We ran r²SCAN+rVV10 on anatase-phase TiO₂ with 1 Ti replaced by In and 1 O replaced by Cl in a cell of 16 formula units (most stable configuration found, fully relaxed, Pm symmetry, ideal anatase axes, a ≤ b) (remark: this method missed its lab check; the cell is polar, so this may be a frozen ferroelectric's response) and found that its soft-mode frequency (E ∥ a) is 57 1/cm, its frequency of the b-polarised soft phonon is 50 1/cm, its c-axis soft-mode frequency is 312 1/cm, its Δε_soft/ε_ion along a is 0.26, its soft-mode share of the b-axis lattice permittivity is 0.15 and its soft-mode fraction of the ionic dielectric tensor component ε_ion,cc is 0.15.
When interstitial H in amorphous In-Mg oxide (In:Mg = 5:1) (145-atom sample no. 6) is calculated with HSE06 (relaxed in HSE06) (remark: a learned potential made the glass; the activation energy is too high, to judge by measurements on In-Ga-Zn oxides), the minimax barrier for long-range diffusion starting at the lowest-energy site, charge state +1 is 1.54 eV.
When an O atom (bonded to 1 Ga and 2 Zn; 2.82 Å from the defect) at an O vacancy (charge +2; the missing O was bonded to 2 Ga and 1 Zn; nearest metals Ga at 1.8 Å, Zn at 2.3 Å, Ga at 2.4 Å, Ga at 3.1 Å and Ga at 3.1 Å) in amorphous gallium-zinc oxide (2:1 Ga:Zn) is calculated with HSE06 on r²SCAN geometries (remark: such values missed their lab check; a learned potential made the glass), the ¹⁷O quadrupole coupling constant (C_Q) is 4.53 MHz.
When the antipolar Pbca phase of ZrO₂ with Ga substituted on 6.25% of the cation sites and 1.56% of the O sites vacant for charge compensation (coherent with the (111) plane of the polar phase at -2% biaxial strain, in its own most stable orientation, one SQS supercell (Zr₃₀Ga₂O₆₃)) is calculated with r²SCAN+rVV10 (remark: not checked against measurements), the shortest pseudocubic lattice parameter is 4.983 Å, the intermediate pseudocubic lattice constant is 5.052 Å and the length of the longest pseudocubic cell edge is 5.208 Å.
When Zr on Al's site next to Zr on Al's site in α-Al2O3 [R-3c] (charge +1, spin 1/2, about D3 symmetry, nucleus: O with 4 Al at 1.81 to 1.98 Å, 4.49 Å from the atom with the most spin, mean of 6 alike) is calculated with hybrid DFT (HSE06), the oxygen-17 hyperfine interaction tensor eigenvalue closest to zero is -0.61 MHz, the intermediate-magnitude principal value of the ¹⁷O hyperfine tensor is -0.63 MHz, the ¹⁷O principal hyperfine coupling constant (largest in magnitude) is -1.34 MHz and the core spin-polarisation contribution to A_iso(¹⁷O) is 0.10 MHz.
When the complexation equilibrium [Sn(C₂H₄NO₂)(H₂O)₂]⁺ + C₂H₄NO₂⁻ ⇄ [Sn(C₂H₄NO₂)₂] + 2 H₂O in water (ligand, in any protonation state: glycinate) is calculated with r²SCAN-D4/SMD//B3LYP-D4 with no outer waters (remark: the same calculation in ωB97M-V/SMD missed its lab check; the method's mean absolute error on like measurements is 10.1 log units), the log10 of the complex formation constant at 25 °C is 14.3.
We ran DFT-PBEsol on Fe_Ta at the 1/2⟨111⟩ screw dislocation in Ta [No. 229] (b = 1/2⟨111⟩, line direction ⟨111⟩, defect spacing of 8.5 Å along the line) and found that its nearest-neighbor distance of Fe in the bulk is 2.75 Å and its net charge on the iron atom from Löwdin population analysis, in the bulk is 0.37 e.
We ran r²SCAN on HSE06 geometries on the oxygen–vacancy complex (O_N–Vac_N) in BN [No. 216] (spin-1/2 center with charge +1, near-Cs symmetry) (remark: this charge is never the stable one) and found that its total boron spin population is 0.83 electrons, its total nitrogen spin population is 0.14 electrons and its total oxygen spin population is 0.03 electrons.
We ran r²SCAN ΔSCF on r²SCAN+rVV10 geometries on an F atom (in C5HF6O2; bonded to C, and to Hf of the surface) of reacted hexafluoroacetylacetone (enol) (split into C5HF6O2 (on Hf) and H (on O)) on (001) facet of monoclinic-phase HfO₂, fluorinated to 7.6 bridging F per nm² (θ = 0.95 nm⁻²) (remark: its lab check passed, but had no case like this; one of several forms of this termination; the surface is metastable, as it has a lower form; other products may be lower) and found that its BE(F 1s) relative to E_vac of the surface prior to adsorption (single-line experimental calibration) is 694.06 eV.
When the reaction Rh(EtCp)(cod)* → Rh(cyclo[CCH2CH2CHCHCH2CH2CH])(EtCp)* + H* on Rh(211) precovered with 1.1 (EtCp) per nm² (1.78 nm² cell, cod: 1,5-cyclooctadiene) is calculated with r²SCAN+rVV10//rev-vdW-DF2 (remark: the same calculation in rev-vdW-DF2 missed its lab check on clean surfaces' barriers; an adsorbate's ring lies on the surface, and has nearly left its metal; DFT didn't follow the whole path; the slab's lower magnetic state isn't used), the energy barrier for the surface reaction from the adsorbed initial state is 0.19 eV.
We ran HISS on near-interface O vacancy in Al₂SiO₅/GaN(0001) (3.3 Å into amorphous Al₂SiO₅ from interface 2 (N face, (000-1), of GaN against Al₂SiO₅), site bonded to 1 Al + 1 Si) (remark: one site in one model; a metastable level in HSE06; a nearby site is lower; a lower state of another sort isn't counted; includes a wider rearrangement of the stack; a lower structure may be missing; the same calculation in HSE06 missed its lab check) and found that its thermodynamic charge-state transition energy (+2/+1) from the valence band top of GaN is 3.87 eV.
When the transition state for O penetration into the Pd(111) surface (O loading 5.0 atoms/nm² (3 per cell), one atom—the most weakly bound—between its preferred sites ≤ 2.15 Å and 2.15–4.3 Å deep, rest of the layer on the surface) is calculated with rev-vdW-DF2, the maximum displacement of a substrate atom due to all O atoms in the supercell is 0.30 Å and the lattice distortion energy of the host per cell, induced by all O atoms together is 1.63 eV.
We ran hybrid DFT (HSE06) on a hafnium dopant on a gallium site (Hf_Ga) in cubic GaP (charge -1, spin 1, about C3v symmetry, nucleus: Ga with 4 P at 2.34 to 2.37 Å, 3.88 Å from the atom with the most spin, mean of 3 alike) and found that its Voronoi spin population of the atom is 0.022 electrons, its atomic s spin population ρs (PAW sphere) is 0.014 electrons, its spin-up minus spin-down p occupation in the atom's PAW sphere is 0.008 electrons and its integrated d spin density inside the atomic PAW sphere is 0.001 electrons.
We ran HSE06-D3(BJ)//r²SCAN+rVV10 on the reaction O-Sn(iPr)(NMe2)2* + NH3 → O-Sn(iPr)(NH2)(NMe2)* + HNMe2 (co-reactant's ligand exchange; following O-H* + Sn(iPr)(NMe2)3 → O-Sn(iPr)(NMe2)2* + HNMe2; the grafted Sn is bonded to one O of the surface) on OH-terminated α-cristobalite SiO₂(101) with 4.9 OH nm⁻² as single silanols (A_cell = 1.63 nm²) (remark: not checked against measurements) and found that its pre-reaction adsorption energy (negative = energetically favorable) is -0.67 eV, its reaction energy after byproduct desorption, relative to the separated reactants is 0.16 eV, its reaction energy ΔE at the best site sampled, with reactants and products at infinite separation is -0.11 eV, its energy of the adsorbed products relative to the separated reactants, prior to desorption is -0.33 eV and its energy change on desorption of the product molecule (adsorbed → gas) is 0.49 eV.
When a short-circuited W(110)/wurtzite AlN(0001)/W(110) capacitor (8 cation planes thick, bcc W strained to fit the film, abrupt single-domain model, polarized from bottom to top, with one N vacancy in the layer of cation plane 2 from the bottom, one per 42 Å², neutral cell, planes counted from the interface that the polarization points away from) is calculated with r²SCAN+rVV10 (remark: not checked against measurements), the cation–anion polar displacement along the film normal in cation plane 1 is 0.45 Å, the cation–anion polar displacement along the film normal in cation plane 3 is 0.60 Å, the cation–anion polar displacement along the film normal in cation plane 4 is 0.61 Å, the cation–anion polar displacement along the film normal in cation plane 5 is 0.60 Å, the cation–anion polar displacement along the film normal in cation plane 6 is 0.60 Å and the cation–anion polar displacement along the film normal in cation plane 7 is 0.61 Å.
We ran r²SCAN-D4//ωB97X-D3(BJ) (ωB97X-V for some structures) on the gas-phase ligand exchange Ru(Me-amd)2(CO)2 + AlCl3 → Ru(Me-amd)Cl(CO)2 + Al(Me-amd)Cl2 (Me-amd: N,N'-dimethylacetamidinate) (remark: not checked against measurements) and found that its enthalpy of reaction at 298 K is -43.7 kJ mol⁻¹.